Simulation summary

According to PET-OMat-S (machine-learned potential), BaMgCdGa$_{2}$ (F222, no. 22) has an arithmetic mean of the Voigt and Reuss shear moduli of 22.72 GPa, a Hill Young's modulus E$_{H}$ of 56.67 GPa, a VRH Poisson's ratio of 0.247, a longitudinal acoustic velocity (polycrystalline average) of 3.577 km s⁻¹, a transverse wave speed c$_{T}$ in a polycrystalline solid of 2.073 km s⁻¹ and a Debye temperature from elastic constants of 231.3 K.